Benchmark for MgFe6Ge6 (P6/mmm)

Density: lab: 7.3 g/cm³ | calculated: PBE 7.48 g/cm³; r²SCAN 7.34 g/cm³; PBEsol 7.853 g/cm³